monoclinic Mo2As2P (No. 8)
functional: r²SCAN-L
remark: doubtful: it includes the strain energy of another functional's geometry
energy of mixing from Mo2P3 and Mo2As3 in the C2/m structure: 7.127 meV/atom

monoclinic LuSbI6 (No. 5), two-dimensional crystal, 1 monolayer
functional: rVV10
formation energy: -1.12 eV per atom

zinc blende beryllium selenide (No. 216), Si substituting for Be (Si_Be), 1 in every 27 substituted
functional: TM
remark: doubtful: it includes the strain energy of another functional's geometry
substitution energy: 4.20 eV

tetragonal ordered Ga0.2Al0.8N (No. 87), (110) surface plane, 18.3 Å slab
functional: PET-OMat-S (machine-learned potential)
surface energy: 2.03 J/m²